| formula | symmetry | functional | V/N [A^3/atom] |
|---|---|---|---|
| tetragonal AlGa2BSb4 | P-42m | GGA-PBEsol | 25.7 |
| trigonal InSrCsCl6 | P312 | GGA-PBEsol | 36.1 |